Calculated properties

a-InGaZnO$_4$ cooled at a rate of 270 × 10¹² K/s, In atom (bonded to 6 O; 3.83 Å from the defect) at an O vacancy holding one H (charge -1; as H on metal; the missing O was bonded to 1 In, 1 Ga and 2 Zn; nearest metals Zn at 1.7 Å, Zn at 1.8 Å, Ga at 1.8 Å, In at 2.6 Å and Zn at 3.3 Å) by HSE06 on r2SCAN geometries (remark: such values missed their lab check, which had only other elements; a learned potential made the glass; it may ionize in a larger cell; metals trap two of the electrons, and in HSE06 such forms are almost never as stable as charge +1) -> C_Q(¹¹⁵In) -197 MHz
amorphous In-Ga-Zn oxide (In:Ga:Zn = 5:1:6), In atom (bonded to 6 O at 2.09 to 2.60 Å), defect-free, quenched sample 1 by LAK on r2SCAN geometries (remark: such values missed their lab check, which had only other elements; a learned potential made the glass) -> C_Q(¹¹⁵In) 221 MHz